DFT results

Within DFT (PBEsol), BaAuSn (Pnma) is found to have a density of states within about 0.4 eV of the Fermi energy of 0.577 states/eV per atom, a Voigt–Reuss–Hill shear modulus of 22.19 GPa, a polycrystalline Young's modulus (Hill) of 58.17 GPa, an energy relative to the P-6m2 phase of -14.74 meV atom⁻¹, a VRH Poisson's ratio of 0.310 and a longitudinal sound velocity v_l (polycrystalline) of 2.976 km s⁻¹. Sr2Co3O5 (Cmmm) was studied in PET-OMat-S (machine-learned potential) (remark: without LO-TO splitting), where its highest phonon wavenumber at q = 0 (without LO–TO splitting) equals 543 cm-1. VRuCoGa (P4mm) was studied in PET-OMat-S (machine-learned potential), where its C44 equals 94.81 GPa, its VRH Poisson's ratio equals 0.311, its longitudinal sound velocity v_l (polycrystalline) equals 5.841 km s⁻¹, its transverse acoustic velocity v_T in polycrystalline form equals 3.057 km s⁻¹ and its Debye temperature from elastic constants equals 434.0 K. Within PET-OMat-S (machine-learned potential), Mg2Hg3ZnS6 (P3m1) (keeping the Cd2Hg3ZnS6 lattice) is found to have a C44 of 17.98 GPa, a VRH Poisson's ratio of 0.305, a longitudinal sound velocity v_l (polycrystalline) of 3.771 km s⁻¹, a transverse acoustic velocity v_T in polycrystalline form of 1.999 km s⁻¹ and a Debye temperature from elastic constants of 225.8 K. Within hybrid DFT (HSE06), LiHfRhPb (F-43m) is found to have a calculated E_g^dir of 2.071 eV, a Voigt–Reuss–Hill shear modulus of 62.85 GPa, a polycrystalline Young's modulus (Hill) of 162.8 GPa, a C11 of 186.9 GPa, a C12 of 105.6 GPa and a C44 of 84.16 GPa. MgAu2CoC (P4/mmm) was studied in hybrid DFT (HSE06) (remark: doubtful: the run may have ended in a false, metastable or unconverged electronic or spin state; without LO-TO splitting), where its highest phonon wavenumber at q = 0 (without LO–TO splitting) equals 661 cm-1. Within DFT (PBEsol), manganese selenide (P6_3/mmc) (remark: not the ground state) is found to have a formation energy from the elements of -0.28 eV/atom. In experiments on MnSe (cubic, Fm-3m), the formation enthalpy is -155.6 kJ/mol (298 K). K2InGaTe4 (C2) was studied in AM05, where its calculated energy band gap equals 1.50 eV. tristrontium dibismuthide (R-3c) was studied in PET-MAD-S 1.6 (machine-learned potential), where its formation energy from the elements equals -1.03 eV/atom. Within hybrid DFT (HSE06), TiRh4Zn2Ge (P4/mmm) (-1% (001) biaxial strain) is found to have a density of states within about 0.2 eV of the Fermi energy of 0.191 states/eV per atom, a strain energy E_s of 2.666 meV atom⁻¹ and a mean biaxial stress (tension positive) of -3.079 GPa. Hg3TeSe2 (Cmc2_1) (-1% [001] uniaxial strain) was studied in GAM, where its mean atomic volume equals 34.9 Å^3/atom. Na3SbF6 (R3) was studied in hybrid DFT (HSE06), where its calculated energy band gap equals 5.51 eV.